First-principles data

## native oxide of Co metal (wurtzite CoO(0001) model, 5.7 bridging OH groups per nm²), reaction O-H* + Ru(EtCp)2 → O-Ru(EtCp)* + EtCpH (Ru(EtCp)2 = bis(ethylcyclopentadienyl)ruthenium) at a full inhibitor layer of acetylacetone (enol) (bound by Hacac + OH* → C5H7O2* + H2O; 2.8 per nm²), 1.40 nm² supercell
r2SCAN+rVV10 results
remark: not checked against measurements; a higher saddle may lie on the way; an unconfirmed saddle; other bonds change too
ΔE_TS (vs. separated reactants): 3.49 eV
ΔE‡ (from the adsorbed state): 4.29 eV
E_TS(inhibited) − E_TS(uninhibited), each at its best site: 2.65 eV

## β-Si3N4, N-on-Si antisite, minimum-energy configuration at every charge state
DD-r2SCAN results
remark: the supercell may bias an open shell's anisotropy; not checked against measurements
lowest principal elastic dipole moment at charge 0 (positive sign: defect expands the lattice): -17.6 eV
intermediate eigenvalue of the elastic dipole tensor in charge state 0 (positive for lattice expansion): -13.0 eV
highest principal component of the elastic dipole tensor, P_max (charge state 0, positive for expansion of the host): 2.7 eV